Computed values

PBEsol gives B replacing C (site 1 of 3) in Ti₄NbAl₂C₃ (space group R3m) (1 in every 12 substituted) a substitution energy of 0.84 eV.